{"compound": "wurtzite AlN", "space_group": "P63mc", "system": "interstitial O, charge +1, 1 unpaired electron, no free-carrier scattering, 1e20 defects/cm³, averaged over directions", "method": "r2SCAN + T-matrix and Boltzmann transport", "remark": "this method missed its lab check on dopants that give free carriers; the defect's scattering is probably a little low; leaves out scattering by the defect's spin or reorientation", "κ_L at 200 K [W/mK]": 298, "κ_L at 400 K [W/mK]": 138, "κ_L at 600 K [W/mK]": 93.2}
{"compound": "ZnInGaO4", "space_group": "R3m", "system": "vacancy on O's site, ordered model, (3 Ga + 1 Zn)-coordinated O site, charge +2, no free-carrier scattering, 1e20 defects/cm³, averaged over directions", "method": "PBEsol (partly with r2SCAN force constants) + T-matrix and Boltzmann transport", "remark": "the same calculation in r2SCAN missed its lab check on dopants that give free carriers; the defect's scattering is probably a little low; the change in the bonds probably reaches beyond the atoms calculated; the real, disordered material conducts heat much less well; a lower structure may have been missed; this charge state may not be the stable one", "κ_L at 200 K [W/mK]": 29.5, "κ_L at 400 K [W/mK]": 13.7, "κ_L at 600 K [W/mK]": 8.95}
{"compound": "diamond cubic Si", "system": "substitutional Ag (Ag_Si), charge +1, no free-carrier scattering, 1e20 defects/cm³", "method": "HSE06 (partly with r2SCAN force constants) + T-matrix and Boltzmann transport", "remark": "the same calculation in r2SCAN missed its lab check on dopants that give free carriers; may not be converged in the phonon mesh; rough, as its electronic state depends on the k-points; rough, as an atom is too loosely held to be harmonic; the force constants are rough", "κ_L at 200 K [W/mK]": 45.0, "κ_L at 400 K [W/mK]": 31.9, "κ_L at 600 K [W/mK]": 25.3}
{"compound": "zinc-blende BAs", "system": "Ge-for-B substitution (Ge_B), charge +1, no free-carrier scattering, 1e20 defects/cm³", "method": "PBEsol (partly with r2SCAN force constants) + T-matrix and Boltzmann transport", "remark": "the same calculation in r2SCAN missed its lab check on dopants that give free carriers; from a small supercell, whose images affect the defect strongly", "κ_L at 200 K [W/mK]": 256, "κ_L at 400 K [W/mK]": 161, "κ_L at 600 K [W/mK]": 121}
{"compound": "4H-SiC", "space_group": "P63mc", "system": "H on C's site, 4H polytype, quasi-cubic (k) C site, charge +1, H relaxed off the site, no free-carrier scattering, 1e20 defects/cm³, averaged over directions", "method": "HSE06 (partly with r2SCAN force constants) + T-matrix and Boltzmann transport", "remark": "the same calculation in r2SCAN missed its lab check on dopants that give free carriers; the defect's scattering is probably a little low; from a small supercell, whose images affect the defect strongly; rough, as an atom is too loosely held to be harmonic", "κ_L at 200 K [W/mK]": 168, "κ_L at 400 K [W/mK]": 100, "κ_L at 600 K [W/mK]": 76.2}
{"compound": "baddeleyite-type HfO2", "system": "Si-for-Hf substitution (Si_Hf), charge -2, no free-carrier scattering, 1e20 defects/cm³, averaged over directions", "method": "PBEsol (partly with r2SCAN force constants) + T-matrix and Boltzmann transport", "remark": "the same calculation in r2SCAN missed its lab check on dopants that give free carriers; the defect's scattering is probably a little low; the host's anharmonic force constants fit less well than usual", "κ_L at 200 K [W/mK]": 16.0, "κ_L at 400 K [W/mK]": 8.29, "κ_L at 600 K [W/mK]": 5.79}
{"compound": "diamond-cubic Ge", "system": "substitutional Sb (Sb_Ge), charge +1, no free-carrier scattering, 1e20 defects/cm³", "method": "r2SCAN + T-matrix and Boltzmann transport", "remark": "this method missed its lab check on dopants that give free carriers", "κ_L at 200 K [W/mK]": 73.7, "κ_L at 400 K [W/mK]": 37.5, "κ_L at 600 K [W/mK]": 25.0}
{"compound": "zinc-blende GaAs", "system": "Re-for-Ga substitution (Re_Ga), neutral, 1e20 defects/cm³", "method": "r2SCAN + T-matrix and Boltzmann transport", "remark": "this method missed its lab check", "κ_L at 200 K [W/mK]": 42.4, "κ_L at 400 K [W/mK]": 23.1, "κ_L at 600 K [W/mK]": 15.7}